Calculated properties

- lanthanum oxyselenide (#164), uniaxial strain ∥ [0001]: +0.75%: PBEsol hole conductivity effective mass (directional harmonic mean) 0.926 mₑ, ΔE vs. the undeformed cell 0.412 meV/atom, σ_uniaxial (tensile > 0) 0.958 GPa